## C$_{2}$H$_{4}$O$_{2}$SSe (Pc)
rVV10 results
electron effective mass: 0.99 m_e

## GeS$_{2}$ (I$\bar{4}$2d), (100) plane strained biaxially by -1%
MS0 results
electron effective mass: 0.93 m_e

## rutile SnO2 (P42/mnm)
GGA-PBEsol results
electron effective mass: 0.18 m_e
observed: electron mass 0.3 m_e (density-of-states)

## AsOFCl2 (P21/c), at 4 GPa
rev-vdW-DF2 results
electron effective mass: 0.77 m_e

## CaGeSe2 (Fd-3m)
LDA results
electron effective mass: 0.26 m_e

## CAl$_{4}$Cl$_{6}$O (R3m)
r²SCAN+D3(BJ) results
electron effective mass: 1.59 m_e

## ZnMoO$_{4}$ (I4$_{1}$/a)
vdW-DF3-opt1 results
electron effective mass: 0.97 m_e

## SrCaTeO5 (P1)
r²SCAN results
electron effective mass: 0.58 m_e

## Ag4SiGeS6 (P1)
TASK results
electron effective mass: 0.31 m_e

## Na2PtC6N6 (P-31m)
GGA-PBEsol results
remark: doubtful: the result may have an error that comes from the set-up or the analysis
electron effective mass: 3.01 m_e

## AlB$_{2}$N$_{3}$ (Cm)
rev-vdW-DF2 results
electron effective mass: 0.97 m_e

## In$_{3}$Al$_{3}$As$_{4}$P$_{2}$ (Cm), under 0.5 GPa
r²SCAN results
electron effective mass: 0.14 m_e

## BeSe (P-3m1)
rev-vdW-DF2 results
electron effective mass: 0.49 m_e

## Na2ZnSiTe4 (I-4), at 2 GPa
HSE results
remark: doubtful: it relaxed to a cell whose proportions differ from the given one's by over 8%
electron effective mass: 0.87 m_e

## C$_{10}$H$_{12}$N$_{2}$Te$_{4}$ (P$\bar{1}$)
r²SCAN+D3(BJ) results
remark: doubtful
electron effective mass: 2.31 m_e

## ZrS3 (Cmcm)
LDA results
electron effective mass: 0.69 m_e

## K$_{3}$Ag$_{2}$AuAs$_{2}$ (C2/m), (001) plane strained biaxially by +2.4%
r²SCAN results
remark: doubtful
electron effective mass: 0.32 m_e

## Cd$_{2}$Zn$_{2}$TeS$_{3}$ (Cm)
HSE results
electron effective mass: 0.16 m_e

## In$_{3}$GaSe$_{3}$S (Cm)
LDA results
electron effective mass: 0.11 m_e

## GaAl$_{3}$BP$_{5}$ (R3m)
r²SCAN results
electron effective mass: 0.21 m_e

## Sr$_{5}$B$_{3}$O$_{9}$F (Cm)
r²SCAN results
electron effective mass: 0.53 m_e

## Y$_{6}$WS$_{12}$ (R$\bar{3}$), (0001) plane strained biaxially by -1.6%
HSE results
electron effective mass: 0.75 m_e

## NaHSe (Ama2)
r²SCAN+D3(BJ) results
remark: doubtful: it relaxed to a cell whose proportions differ from the given one's by over 8%
electron effective mass: 0.32 m_e

## KCO$_{2}$H (Cmcm), (100) plane strained biaxially by -2%
optPBE-vdW results
electron effective mass: 2.73 m_e

## AlGaS$_{2}$Se (Cmc2$_{1}$), +1.6% biaxial strain in (010), no Poisson relaxation
GLLB-SC results
electron effective mass: 0.45 m_e

## C$_{7}$H$_{6}$ClNO$_{2}$ (P$\bar{1}$), under 4.5 GPa
LDA results
electron effective mass: 4.10 m_e

## rhombohedral Se (R$\bar{3}$), under 1.5 GPa
HSE06+D3 results
electron effective mass: 0.39 m_e

## Al$_{4}$B$_{3}$As$_{7}$ (Imm2)
GGA-PBEsol results
remark: doubtful
electron effective mass: 0.29 m_e

## Ruddlesden-Popper Sr$_{2}$TiO$_{4}$, (001) plane strained biaxially by +1%
vdW-DF-cx results
remark: doubtful: the differences between the cells may be largely numerical noise or rounding
electron effective mass: 0.61 m_e

## SrCdTi$_{2}$N$_{4}$ (P4mm)
r²SCAN-L results
electron effective mass: 0.40 m_e

## C$_{6}$H$_{8}$Cl$_{2}$N$_{2}$Ni (P2/c)
HSE12s+SOC results
electron effective mass: 1.99 m_e

## C6H5NO3 (P21/m), at 1 GPa
rVV10 results
electron effective mass: 2.13 m_e